First-principles data

- luzonite Ga₃AlAs₄: DFT-r2SCAN formation energy -0.49 eV per atom
- HfSe₀.₇₅S₂.₂₅ (P2₁/m, #11), random-alloy phase: r2SCAN+rVV10 formation energy -1.33 eV per atom
- Co₃V₂O₈ (cobalt orthovanadate) (Cmc2₁, #36): r2SCAN+U formation energy -1.92 eV per atom
- BaPtCl₅ (barium platinum chloride) (C2/c, #15): r2SCAN+rVV10 formation energy -1.66 eV per atom